Computed values

formula  system  functional  remark  ε(0/-1) above the β-Ga2O3 valence band maximum [eV]
C on O's site with added H near the interface of amorphous SiO2 on β-Ga2O3(-201)  β-Ga2O3, d = 3.2 Å from interface 1  HISS  one site in one model; a metastable level in HSE06; the passivant doesn't stay bonded at the defect; its depth differs with its charge; the same calculation in HSE06 missed its lab check  2.64
W on Ga's site with added H near the interface of amorphous Al2O3 on β-Ga2O3(-201)  0.3 Å into the β-Ga2O3 from interface 1  TASK  one site in one model; one charge is only metastable; includes a wider rearrangement of the stack; not checked against measurements  4.35